According to DFT (PBEsol), YCo5 in P6/mmm (-2.25% uniaxial strain along [0001]) has an average transverse strain of 0.869 %.